First-principles data

* reaction Ru(C6H6)(chd)* → Ru(C6H6)* + chd* on Ru(0001) precovered with 7.5 O per nm², 1.59 nm² cell, chd: 1,3-cyclohexadiene: r2SCAN+rVV10//rev-vdW-DF2 (remark: the same calculation in rev-vdW-DF2 missed its lab check on clean surfaces' barriers; the clean surface's value is doubtful; it binds differently on the clean surface) energy of the transition state less that on the clean surface, both relative to the gas 2.51 eV
* reaction MoCp(CO)2(NO)* → MoCp(CO)(NO)* + CO* on Mo(110) precovered with 1.1 (Cp) per nm², surface cell area 1.75 nm²: optB88-vdW//rev-vdW-DF2 (remark: the same calculation in rev-vdW-DF2 missed its lab check on clean surfaces' barriers; the barrier may be too high, as the path starts above the reactants' lowest state; the clean surface's value is doubtful) energy of the transition state less that on the clean surface, both relative to the gas 0.07 eV
* the reaction Rh(cod)(Cp)* → Rh(Cp)* + cod* on Rh(111) precovered with 5.1 O per nm², 1.57 nm² cell, cod: 1,5-cyclooctadiene: rev-vdW-DF2 (remark: this method missed its lab check on clean surfaces' barriers; DFT didn't follow the whole path; the clean surface's value is doubtful) energy of the transition state less that on the clean surface, both relative to the gas -0.01 eV
* reaction Ir(acac)(CO)2* → Ir(CH3C(O)CC(CH3)O)(CO)2* + H* on Ir(111) precovered with 5.6 CO per nm², 1.61 nm² cell, acac: acetylacetonate: optB88-vdW//rev-vdW-DF2 (remark: the same calculation in rev-vdW-DF2 missed its lab check on clean surfaces' barriers; the clean surface's cell may differ in width) energy of the transition state less that on the clean surface, both relative to the gas 0.96 eV